First-principles data

Na2ZnSnSTe3 (space group #8) was studied in AM05 (remark: doubtful: it includes the strain energy of another functional's geometry), where its ΔHf equals -0.51 eV atom⁻¹. Within HSE06, B1 hafnium mononitride (-0.8% uniaxial strain along [111]) is found to have an average DOS within approximately ±0.2 eV of the Fermi level of 0.265 states/eV per atom, a mean Fermi speed of 12.33 10⁵ m/s, an E_strain of 0.628 meV/atom and a uniaxial stress (tension positive) of -2.441 GPa. Within PBEsol, Y6Pd2LiZn3 (space group #107) (on the lattice of Y6Pd2LiAg3) is found to have an average DOS within approximately ±0.4 eV of the Fermi level of 0.758 states/eV per atom. Within PET-OMat-S (machine-learned potential), Sc2ZrN3 (space group #164) is found to have a compression modulus of 208 GPa. BiGaO3 (space group #8) was studied in MGGAC, where its electron band mass equals 0.39 m0. Within HISS, GeSiCSn (space group Cc) is found to have a theoretical VBM–CBM gap of 0.75 eV. In2Al4AsP3Sb2 (space group #5) was studied in HSE06, where its theoretical density equals 4.111 g/cm3, its mean nearest-neighbour (NN) spacing equals 2.480 Å, its cell length a equals 5.862 Å, its length of lattice vector b equals 17.61 Å, its c equals 5.862 Å and its conventional unit cell angle β equals 90.45 degrees. Within r2SCAN+D4, LiAgO2 (space group #15) is found to have a mean atomic volume of 11.4 A^3/atom.